Calculated properties

orthorhombic Cu2FeSnS4 (Fmm2), ε_[100] = +1.5%, uniaxial
functional: PBE0
computed energy band gap: 1.89 eV
experiment: unstrained Cu2FeSnS4 (I-42m): band gap 1.3 eV

GaAlAs2 (P2/m)
functional: HSE06@PBE
computed energy band gap: 0.58 eV

cubic CsPbF3 (Pm-3m), +1.5% uniaxial strain along [001]
functional: r²SCAN
computed energy band gap: 3.16 eV

orthorhombic MnVC2 (Amm2)
functional: PBE
computed energy band gap: 0.00 eV

InGa3AlP5 (R3m), +0.75% biaxial strain in the (0001) plane
functional: HSE03
computed energy band gap: 1.82 eV

Hf3V2S2Se8 (P3m1), +2.4% uniaxial strain along [1-100]
functional: PBE+D3(BJ)
computed energy band gap: 0.00 eV

cubic CuPtSb (F-43m)
functional: HSE06
computed energy band gap: 0.00 eV

orthorhombic TiTaW2 (Cmm2)
functional: r²SCAN
computed energy band gap: 0.00 eV

cubic ordered Cd0.75Zn0.25S (P-43m), pressure: 3 GPa
functional: PBEsol0
computed energy band gap: 2.98 eV

trigonal Ge2As2Te5 (P-3m1)
functional: HSE06@PBE
computed energy band gap: 0.54 eV

antifluorite Rb2S (Fm-3m), -3% biaxial strain in the (001) plane
functional: r²SCAN
computed energy band gap: 2.42 eV

hexagonal HfSiC2 (P63mc)
functional: PBEsol
computed energy band gap: 1.00 eV